{"compound": "Li2MgH4", "space_group": "Pbam", "method": "r2SCAN", "density ρ [g/cm^3]": 1.07, "formation energy ΔE_cp relative to the most competing phases [meV/atom]": 20, "atomisation energy per atom [eV/atom]": 2.39}
{"compound": "simple cubic As", "system": "spin-unpolarized", "observed": "As (R-3m): density 5.75 g/cm³ (calculated from X-ray cell), cohesive energy 302 kJ/mol (0 K)", "method": "r2SCAN", "density ρ [g/cm^3]": 6.28, "atomisation energy per atom [eV/atom]": 2.71, "DOS at E_F [per eV per atom]": 0.394}
{"compound": "Cu7Ge", "space_group": "Fm-3m", "method": "r2SCAN", "density ρ [g/cm^3]": 9.05, "formation energy ΔE_cp relative to the most competing phases [meV/atom]": 11, "atomisation energy per atom [eV/atom]": 3.88, "DOS at E_F [per eV per atom]": 0.23}
{"compound": "SnHgLi2Se4", "space_group": "I-42m", "observed": "SnHgLi2Se4 (Pmn21): density 5.219 g/cm³ (single crystal, calculated from X-ray cell)", "method": "r2SCAN", "density ρ [g/cm^3]": 5.13, "formation energy ΔE_cp relative to the most competing phases [meV/atom]": -15, "atomisation energy per atom [eV/atom]": 2.93}
{"compound": "Sn3BaS4", "space_group": "Pm", "method": "r2SCAN", "density ρ [g/cm^3]": 4.77, "formation energy ΔE_cp relative to the most competing phases [meV/atom]": 43, "atomisation energy per atom [eV/atom]": 3.91}
{"compound": "Al6Ga2Fe", "space_group": "P-62m", "method": "r2SCAN", "density ρ [g/cm^3]": 4.27, "formation energy ΔE_cp relative to the most competing phases [meV/atom]": 57, "atomisation energy per atom [eV/atom]": 3.59, "DOS at E_F [per eV per atom]": 0.23}
{"compound": "Sn3Zr5Si", "space_group": "P6_3/mcm", "method": "r2SCAN", "density ρ [g/cm^3]": 7.28, "formation energy ΔE_cp relative to the most competing phases [meV/atom]": -49, "atomisation energy per atom [eV/atom]": 5.52, "DOS at E_F [per eV per atom]": 0.52}
{"compound": "HgCu2SiSeS3", "space_group": "Cm", "method": "r2SCAN", "density ρ [g/cm^3]": 5.51, "formation energy ΔE_cp relative to the most competing phases [meV/atom]": 30, "atomisation energy per atom [eV/atom]": 3.49}
{"compound": "Al8Fe4Ca", "space_group": "I4/mmm", "method": "r2SCAN", "density ρ [g/cm^3]": 4.14, "formation energy ΔE_cp relative to the most competing phases [meV/atom]": -25, "atomisation energy per atom [eV/atom]": 4.11, "DOS at E_F [per eV per atom]": 0.46}
{"compound": "RbCr4O8", "space_group": "I4/m", "method": "r2SCAN+U", "density ρ [g/cm^3]": 4.90, "formation energy ΔE_cp relative to the most competing phases [meV/atom]": 19, "DOS at E_F [per eV per atom]": 0.21}
{"compound": "CoMn3P4", "space_group": "Pm", "method": "r2SCAN", "density ρ [g/cm^3]": 5.96, "formation energy ΔE_cp relative to the most competing phases [meV/atom]": 26, "atomisation energy per atom [eV/atom]": 4.04, "DOS at E_F [per eV per atom]": 0.23}
{"compound": "HfMg", "space_group": "P4/nmm", "method": "optB86b-vdW", "density ρ [g/cm^3]": 7.59, "formation energy ΔE_cp relative to the most competing phases [meV/atom]": 5, "DOS at E_F [per eV per atom]": 0.51}
{"compound": "MoNd2Te4O14", "space_group": "P-1", "method": "r2SCAN+rVV10", "density ρ [g/cm^3]": 5.65, "formation energy ΔE_cp relative to the most competing phases [meV/atom]": 13}
{"compound": "Mn2Mo3TiB4", "space_group": "Amm2", "method": "r2SCAN", "density ρ [g/cm^3]": 7.62, "formation energy ΔE_cp relative to the most competing phases [meV/atom]": 24, "atomisation energy per atom [eV/atom]": 5.85, "DOS at E_F [per eV per atom]": 0.40}
{"compound": "Fe6NbGe6", "space_group": "P6/mmm", "method": "r2SCAN", "density ρ [g/cm^3]": 8.11, "formation energy ΔE_cp relative to the most competing phases [meV/atom]": 11, "atomisation energy per atom [eV/atom]": 4.55, "DOS at E_F [per eV per atom]": 0.49}
{"compound": "Cu5Mn", "space_group": "C2/m", "method": "r2SCAN", "density ρ [g/cm^3]": 8.61, "formation energy ΔE_cp relative to the most competing phases [meV/atom]": 26, "atomisation energy per atom [eV/atom]": 3.79, "DOS at E_F [per eV per atom]": 0.35}